{"compound": "intermetallic PtPdAu₂", "space_group": "P2/m", "system": "-0.75% uniaxial strain along [100]", "method": "EAM (force field)", "mean atomic volume [Å³/atom]": 15.8}
{"compound": "molybdenum tantalum telluride (MoTaTe₄)", "space_group": "P6̄m2", "method": "rev-vdW-DF2", "mean atomic volume [Å³/atom]": 26.1}
{"compound": "CSiO₄", "space_group": "P6₃", "method": "PBE+D3(BJ)", "mean atomic volume [Å³/atom]": 11.7}
{"compound": "SiGe₇", "space_group": "P4̄3m", "method": "MACE-MPA-0 (machine-learned potential)", "mean atomic volume [Å³/atom]": 22.9}